First-principles data

When the (100) TlSbO4 surface in Cmmm (3.4 Å film) is calculated with DFT-PBEsol, the surface energy is 1.87 J/m2.
When the (10-10) magnesium silicide surface in P-62m (18.2 Å film) is calculated with DFT (LDA) (remark: doubtful: it includes the strain energy of another functional's geometry), the surface energy is 0.96 J/m2.